formula	space group	case	method	result
ScGaB2O6	R-3	-	TASK	hole conductivity effective mass (directional harmonic mean) 2.062 mₑ
Au1 Bi4 Pd2	No. 166	P = 3 GPa	DFT (LDA)	density of states N(E) averaged over approximately E_F ± 0.2 eV 0.389 states/eV per atom
Cl6 Pb1 Pd1	No. 166	-	r2SCAN+rVV10	heat of formation -0.86 eV/atom
Se5 Te3 W4	No. 156	-	HSE06@PBE	calculated band gap 0.63 eV
Li2 Mg1 S4 Sn1	No. 121	-	DFT-r2SCAN	effective mass of electrons 0.37 mₑ
Ga2 O1 Ti6	No. 225	-	DFT-HSE06	effective mass of electrons 0.33 mₑ
Ge3 S1 Se2	No. 38	ε_biax = -0.8% in the (001) plane	vdW-DF-C09	density of states N(E) averaged over approximately E_F ± 0.2 eV 0.079 states/eV per atom
Ge2 Hg2 S1 Te3	No. 123	-	DFT-r2SCAN	density of states N(E) averaged over approximately E_F ± 0.2 eV 0.253 states/eV per atom